Computed values

1. RbCu₄S₃ (#123): DFT (r2SCAN) net spin moment 0.0 Bohr magnetons per atom